Within ωB97M-V//ωB97X-D3(BJ), the gas-phase dissociation C2F5Cl⁻ (much stretched) → C2F5 + Cl⁻ (parent molecule: chloropentafluoroethane) (remark: not checked against measurements) is found to have a dissociation energy at 0 K of 0.68 eV.
Within ωB97M-V//ωB97X-D3(BJ), the gas-phase dissociation SeHEt⁻ (in loosely held pieces) → SeEt + H⁻ (remark: not checked against measurements; the ion is at best metastable) is found to have a dissociation energy at 0 K of 2.05 eV.
the unimolecular decomposition PHCl⁻ → Cl⁻ + PH in vacuum was studied in ωB97M-V//ωB97X-D3(BJ) (remark: not checked against measurements), where its dissociation energy at 0 K equals 1.29 eV.
the reaction AgCl(NH<sub>3</sub>)⁺(g) → Ag(NH<sub>3</sub>)⁺(g) + Cl(g) was studied in ωB97M-V//ωB97X-D3(BJ) (remark: not checked against measurements), where its dissociation energy at 0 K equals 0.80 eV.
the gas-phase dissociation AlCl2(NEt2)⁻ → AlCl2⁻ + NEt2 was studied in ωB97M-V//ωB97X-D3(BJ) (remark: not checked against measurements), where its dissociation energy at 0 K equals 2.17 eV.
Within ωB97M-V//ωB97X-D3(BJ), the gas-phase dissociation Ge(CH2tBu)Cl3⁻ → GeCl3⁻ + CH2tBu (remark: not checked against measurements) is found to have a dissociation energy at 0 K of 0.67 eV.
Within ωB97M-V//ωB97X-D3(BJ), the gas-phase dissociation Mo(NtBu)2Br2⁺ → Mo(NtBu)2Br⁺ + Br (remark: not checked against measurements) is found to have a dissociation energy at 0 K of 2.59 eV.
the gas-phase dissociation SnH3Ph⁺ → SnH2Ph⁺ + H was studied in ωB97M-V//ωB97X-D3(BJ) (remark: not checked against measurements), where its dissociation energy at 0 K equals 1.09 eV.
Within ωB97M-V//ωB97X-D3(BJ), the gas-phase dissociation CuHF⁺ (rearranged) → CuH⁺ + F (remark: not checked against measurements) is found to have a dissociation energy at 0 K of 5.62 eV.
Within ωB97M-V//ωB97X-D3(BJ), the gas-phase dissociation Co(NMe2)⁻ → Co⁻ + NMe2 (remark: not checked against measurements) is found to have a dissociation energy at 0 K of 2.33 eV.
Within ωB97M-V//ωB97X-D3(BJ), the breakup of the free negative ion MnCl(CO)3⁻ into Mn(CO)3 and Cl⁻ fragments (remark: not checked against measurements; the double hybrid and the other functionals disagree) is found to have a dissociation energy at 0 K of 2.50 eV.
bond cleavage in isolated ZrF(NH<sub>2</sub>)⁻ giving ZrF⁻ + NH<sub>2</sub> was studied in ωB97M-V//ωB97X-D3(BJ) (remark: not checked against measurements), where its dissociation energy at 0 K equals 4.24 eV.